RPBE gives C diffusion along the coincidence interface between Cu (111) and the Ta-terminated (0001) face of WC-type TaN (matched at 4:3 surface cells, rotated by 30°, TaN strained by -0.6% and -0.6%) (remark: the same calculation in r2SCAN missed its lab check; an idealized interface; some host atoms leave their sites in the lowest form) an E(C_i) − E(most stable C state there) of 0.00 eV.